Computed values

| crystal | space group | theory | net magnetization [μB per atom] |
|---|---|---|---|
| ScCo₂ZnGe₂ | P3̄m1 | r²SCAN | 0.0 |
| K₂EuCuCl₆ | I4/mmm | r2SCAN+rVV10 | 0.6 |
| Eu₂YbTaO₆ | C2/m | r²SCAN | 1.3 |
| CrNi₂ | I4/mmm | r²SCAN | 0.2 |
| Cr₆CN₃ | R3 | r²SCAN | 0.0 |
| Cs₂USe₃ | C2/m | r2SCAN+rVV10 | 0.0 |
| CuRuTeO6 | C2/c | r2SCAN+U | 0.0 |
| YScMg₃ | P1̄ | r²SCAN | 0.1 |
| Cs₃WF₆ | P4/mnc | r2SCAN+U | 0.3 |
| Na₃PuBr₇ | Cm | r2SCAN+U | 0.0 |
| Bi₂MnGeS₆ | R3 | r²SCAN | 0.0 |
| Cu₂FeO₂(BO₃) | P1 | r2SCAN+U | 0.0 |